Computed values

[DFT (PBE)] TaMo [Cmmm], strained +3.6% in shear between [100] and [010]: minimum optical phonon frequency ω_min at the Γ point (imaginary modes negative) = 166.3 cm⁻¹